DFT results

Task: estimate the HSE06 result for Ba6MgPbO2 (Fm-3m) (remark: doubtful).
Answer: E$_{mix}$ (ref. Ba$_3$MgO and Ba$_3$PbO, both Pm$\bar{3}$m) 34.34 meV atom⁻¹